Simulation summary

We ran hybrid DFT (HSE06) on MgPtSbZn (No. 216) and found that its energy of formation is -0.26 eV/atom.
When Sr4ZnCuO6 (C2/m) is calculated with SevenNet-l3i5 (machine-learned potential), the energy of formation is -2.16 eV/atom.
When Ca<sub>2</sub>GaIrN (No. 123) is calculated with RPA@r²SCAN, the energy of formation is -0.48 eV/atom.
When GaHf<sub>3</sub>N<sub>2</sub> (No. 71) is calculated with DFT (LDA) (remark: doubtful: it includes the strain energy of another functional's geometry), the energy of formation is -1.30 eV/atom.